DFT results

Formula & Space group & Case & Theory & Calculated band gap [eV] \\
\hline
AuAlC2O6 & R-3 & - & r²SCAN & 1.98 \\
TaWS4 & P-3m1 & +2.4% biaxial strain in the (0001) plane, other dimensions held & GGA-PBE & 0.00 \\